CuZnOS(11-20) (No. 156), slab thickness = 8.3 Å; DFT (LDA); work function: 6.00 eV
Bi2Pd (Fm-3m), (110) surface, 11.9 Å film; r2SCAN+SOC; work function: 4.17 eV
TiVAs(100) (No. 129), slab thickness = 10.6 Å; DFT (r2SCAN); work function: 3.97 eV
Sr2Ir2Sn (C2/c), (100) surface, 9.9 Å film; MS0; work function: 2.99 eV
Y2Sb(110) (No. 62), slab thickness = 7.6 Å; SOGGA; work function: 3.22 eV
UOs2(10-10) (No. 194), slab thickness = 4.7 Å; DFT (r2SCAN); work function: 3.69 eV
Ti2Cu3Al(10-10) (No. 194), slab thickness = 8.5 Å; DFT-PBEsol; work function: 4.00 eV
InSbGeTe4, Zn at the In position in a sheet, substitution level 1/4; DFT-PBEsol (remark: doubtful); work function: 4.80 eV
WTiSiGe3(100) (No. 5), slab thickness = 8.4 Å; r2SCAN+SOC; work function: 4.57 eV
Pd2AuAg2In2(100) (No. 12), slab thickness = 13.7 Å; hybrid DFT (HSE06); work function: 4.07 eV
SrMgAg2In2 (P-3m1), (10-10) surface, 12.3 Å film; WC; work function: 3.87 eV
BaPdZnSb2(110) (No. 129), slab thickness = 9.5 Å; vdW-DF2; work function: 3.41 eV